Calculated properties

short-circuited NbN(111)/Al0.67Sc0.33N(0001)/NbN(111) capacitor with a wurtzite film and N-terminated electrodes, 8 cation planes thick, ordered alloy with zigzag chains of the rarer cation, rock-salt NbN strained to fit the film, abrupt single-domain model, at the interface that the polarization points away from
functional: r2SCAN+rVV10
remark: not checked against measurements; the electrode is strained by up to 5.0%; an electrode reconstructed
area-normalised count of contacts from film scandium to electrode niobium: 7.2 per nm²
shortest Sc(film)–Nb(electrode) distance: 3.18 angstrom
interatomic distance averaged over Sc(film)···Nb(electrode) contacts: 3.18 angstrom
area-normalised count of contacts from film aluminum to electrode niobium: 14.5 per nm²
shortest Al(film)–Nb(electrode) distance: 3.22 angstrom
interatomic distance averaged over Al(film)···Nb(electrode) contacts: 3.25 angstrom